Co2 Ni2 Pt1 Si3 (Pm) by PBE -> mean distance from the Pt site to its 8 nearest neighbours 2.554 Å
Co2 Pt1 Ru1 Si8 (P2/m) by PBEsol -> mean distance from the Pt site to its 8 nearest neighbours 2.492 Å
Mo2 Pt2 Se1 Te7 (Pm) by r2SCAN+rVV10 -> mean distance from the Pt site to its 8 nearest neighbours 2.899 Å
Al5 Co2 Pt3 (C2/m) by PBE -> mean distance from the Pt site to its 8 nearest neighbours 2.631 Å